At the rVV10 level, SbScS2Te in Cm shows an electron effective mass m* of 0.81 m_e.
At the MS-B86bl level, YSc2InN in P4/mmm (ε_[110] = +1.5%, uniaxial) shows a computed band gap of 0.0 eV.
According to PET-OMAD-S (machine-learned potential), Ag2CuIn in P4/mmm has a B_0 of 103 GPa.
At the hybrid DFT (HSE06) level, MgAg2PbSe4 in I-42m shows a V/N of 28 Å^3/atom.
According to rSCAN, MnAu2Ga in Fm-3m (remark: doubtful: it includes the strain energy of another functional's geometry) has a ΔH_f of -0.2 eV atom⁻¹.
At the DFT-PBEsol level, rock salt MgSe (ε_[001] = -1.2%, uniaxial) shows an energy difference ΔE with respect to the unstrained lattice of 1.310 meV/atom and a uniaxial tensile stress (negative in compression) of -1.450 GPa.
According to DFT-PBEsol, NaBaScWO6 in F-43m has a B_0 of 161 GPa.
According to hybrid DFT (HSE06), ZrRu2N3 in P4/mmm has a computed band gap of 0.0 eV.
According to DFT (r2SCAN), TiNb2Al9 in Fmmm has a V/N of 16 Å^3/atom.
According to hybrid DFT (HSE06), TaW2MoP4 in P3m1 has a ΔH_f of -0.7 eV atom⁻¹.
At the DFT-PBEsol level, CsVOBr4 in C2 shows a ΔH_f of -1.5 eV atom⁻¹.
According to r²SCAN+SOC, Co in R-3m has a magnetic moment per atom of 1.8 μ_B/atom. Experimentally, Co (P63/mmc) has a saturation moment per atom of 1.72 μB (bulk).